Compound & Space group & Functional & Remark & Magnetic moment [μB per atom] \\
\hline
AlSn₂Bi & P3m1 & r²SCAN+rVV10 & - & 0.0 \\
silicon dioxide & I4̄3m & DFT (r2SCAN) & - & 0.0 \\
CoRh₂Se₄ & Fd3̄m & DFT (r2SCAN) & - & 0.0 \\
SrLa₃SbSe₄ & P1̄ & DFT (r2SCAN) & - & 0.0 \\
FeInO₃ & R3m & hybrid DFT (HSE06) & - & 0.0 \\
YbSiBr₆ & P1 & r²SCAN+rVV10 & the magnetic order is undecided & 0.1 \\
MnAl₂VTeSe₄ & Pm & DFT (r2SCAN) & - & 0.0 \\
NH4CuF3 & Pna21 & DFT (r2SCAN) & - & 0.0 \\
ZrTi₂Co & P4/mmm & DFT (r2SCAN) & the magnetic order is undecided & 0.2 \\
Ti7B3 & P21/m & DFT (r2SCAN) & - & 0.0 \\
boron trioxide-I & - & r²SCANh & - & 0.0 \\
LaNiBi & P63/mmc & DFT (r2SCAN) & - & 0.0 \\
La₂PdSiO₆ & I4mm & DFT (r2SCAN) & - & 0.0 \\
NiSnTe3 & Cm & r²SCAN+rVV10 & - & 0.0 \\
Mg₃SiPN₅ & Pna2₁ & r²SCAN+rVV10 & - & 0.0 \\
BeMoN₂ & R3m & DFT (r2SCAN) & - & 0.0 \\